Q: What does rev-vdW-DF2 give for the V_{S}^{×} defect (site 4 of 7) in Mo4S7Te in P3m1, #156 (vs. pure elements, 36 atoms/cell) (remark: doubtful: it includes the strain energy of another functional's geometry)?
A: The defect formation energy is 3.3 eV.

Task: estimate the PET-OMAD-S (machine-learned potential) result for the V_{Pd}^{×} defect (site 2 of 3) in palladium nickel silicide (Pd3NiSi4) in Pm, #6 (vs. pure elements, 32 atoms/cell).
Answer: defect formation energy 2.3 eV

Task: estimate the PBEsol result for a neutral Sn-on-K antisite in K2TaSnO6 in Fm-3m (30-atom cell, from the pure elements).
Answer: defect formation energy -2.1 eV

Q: What does PBEsol give for the Sn_{Si}^{×} defect (next to 1 Ge and 3 Si) in Sn6GeSi3 in R3m, #160 (vs. pure elements, 30 atoms/cell) (remark: doubtful: it relaxed to a cell whose proportions differ from the given one's by over 8%)?
A: The defect formation energy is -0.6 eV.

Q: What does PBEsol give for the V_{Hf}^{×} defect in intermetallic HfAuAl in P-6m2, #187 (vs. pure elements, 36 atoms/cell)?
A: The defect formation energy is 2.7 eV.

Q: What does HSE06 give for the V_{Te}^{×} defect in Mg2TeO5 in C2/c, #15 (vs. pure elements, 48 atoms/cell)?
A: The defect formation energy is 13.3 eV.

Task: estimate the MACE-MPA-0 (machine-learned potential) result for a neutral native vanadium interstitial in Mo3VS6Se2 in Cm, #8 (vs. pure elements, 24 atoms/cell) (remark: doubtful: it includes the strain energy of another functional's geometry).
Answer: defect formation energy -0.3 eV

Q: What does r2SCAN give for the V_{Cu}^{×} defect in intermetallic CaY2Cu in P4/mmm, #123 (vs. pure elements, 32 atoms/cell)?
A: The defect formation energy is 1.2 eV.

Task: estimate the vdW-DF2 result for a neutral Si vacancy (site 2 of 2) in MgBeSi2As4 in I-4 (64-atom cell, from the pure elements) (remark: doubtful: it includes the strain energy of another functional's geometry).
Answer: defect formation energy 2.6 eV

Task: estimate the OFR2 result for a neutral N interstitial in RhPtNiAl3 in P4mm (24-atom cell, from the pure elements) (remark: doubtful: it includes the strain energy of another functional's geometry).
Answer: defect formation energy 0.8 eV

Q: What does SevenNet-l3i5 (machine-learned potential) give for a neutral Cu vacancy in Co4NiCu in R3 (24-atom cell, from the pure elements)?
A: The defect formation energy is 1.0 eV.

Task: estimate the PBEsol result for the V_{Sc}^{×} defect (site 1 of 2) in yttrium scandium indium nitride (Y2Sc3In3N8) in Cmm2, #35 (vs. pure elements, 32 atoms/cell) (remark: doubtful).
Answer: defect formation energy 8.8 eV